First-principles data

DFT (LDA) gives the (11-20) surface plane of trigonal hafnium zirconium sulfide (HfZr2S6) (#164) (9.3-Å-thick slab) a surface formation energy of 0.32 J/m².
GW (G0W0 from PBE) gives rhombohedral lithium aluminum sulfide (LiAlS2) (#160) a computed band gap of 3.17 eV.
DFT (PBE) predicts that the (11-20) surface plane of trigonal barium sodium sulfide (BaNa2S2) (#164) (6.8-Å-thick slab) (remark: doubtful: it includes the strain energy of another functional's geometry) has a surface formation energy of 0.55 J/m².
DFT (PBEsol) gives a neutral V vacancy in Rb4VS4 (P-43m) (36-atom cell, from the pure elements) (remark: doubtful: it includes the strain energy of another functional's geometry) a formation energy of 1.32 eV.
DFT (PBE) predicts that a Ba_Lu center in trigonal lutetium yttrium oxide (LuYO3) (#156) (1-in-6 doping, with +1% equibiaxial strain parallel to (0001)) has a net μ_spin per cell of 0.920 Bohr magnetons and a largest atomic spin magnetic moment of 0.118 Bohr magnetons.
PBE+D3(BJ) gives rhombohedral KYF2I2 (#160) a volume of 27.2 Å^3/atom.
DFT (PBEsol) predicts that the (10-10) surface plane of hexagonal titanium rhenium silicide (TiReSi) (#189) (7.8-Å-thick slab) has an electronic density of states near the Fermi level (within about 0.2 eV) of 0.767 states/eV per atom.
DFT (LDA) predicts that a Vac_Ge^{0} center (site 3 of 5) in trigonal ordered PbGe2.5Si2.5 (#156) (36-atom supercell, elemental reference states) has a formation energy of 3.38 eV.